Simulation summary

Compound	Case	Method	Remark	Result
N atom adsorbed on the clean Ni(111) surface	areal density of adsorbates: 1.20 nm⁻²	vdW-DF2	the same calculation in r2SCAN+rVV10 missed its lab check	adsorption energy (negative if bound) -4.95 eV; adsorption energy (against half a free N2 molecule) 0.17 eV
SiCl₃CH₂CHCH₂(ads) on PtSi(011) (b < a < c setting) with outermost Si layer	-	optB88-vdW//rev-vdW-DF2	the same calculation in rev-vdW-DF2 missed its lab check	adsorption energy (negative if bound) -1.84 eV; formation energy (against CH4(g), SiH4(g), HCl(g) and H2(g)) -1.53 eV
CF₃ adsorbed on hydroxylated m-HfO₂(1̄11), 2.3 terminal + 2.3 bridging OH nm⁻²	associative (non-dissociative) adsorption at 0.76 nm⁻²	r2SCAN+rVV10	not checked against measurements; a bond of the surface opens	adsorption energy (negative if bound) -1.11 eV
AlCl₃ on the (101) surface of α-cristobalite SiO₂ carrying 4.9 NH₂ groups per nm²	associative (non-dissociative) adsorption at 0.61 nm⁻²	r2SCAN+rVV10	not checked against measurements; counts from the monomer, though the vapour can be largely dimers; the surface is metastable, as it has a lower form	adsorption energy (negative if bound) -2.33 eV
AlMeCl2 adsorbed on Si(100)-(2×1), with one Cl on each dimer atom	associative (non-dissociative) adsorption at 0.85 nm⁻²	HSE06-D3//r2SCAN+rVV10	not checked against measurements; counts from the monomer, though the vapour can be largely dimers; at best metastable, as a reacted form is lower in r2SCAN+rVV10	adsorption energy (negative if bound) -0.51 eV
trisilylamine adsorbed on 4H-SiC(0001), with one OH on each top Si atom	coverage 1.02 per nm², intact	rev-vdW-DF2//r2SCAN+rVV10	not checked against measurements; an idealized termination	adsorption energy (negative if bound) -0.44 eV
BHI2 adsorbed on Cu(111)	-	RPBE//rev-vdW-DF2	the same calculation in rev-vdW-DF2 missed its lab check; some starts fell apart, so it may be short-lived	adsorption energy (negative if bound) 0.34 eV; formation energy (against HI(g), BH3(g) and H2(g)) -0.81 eV
Si(OEt)4 adsorbed on Si0.5Ge0.5(100)-(2×1), with one Cl on each dimer atom	associative (non-dissociative) adsorption at 0.82 nm⁻²	r2SCAN+rVV10	not checked against measurements; one random arrangement of the alloy	adsorption energy (negative if bound) -0.61 eV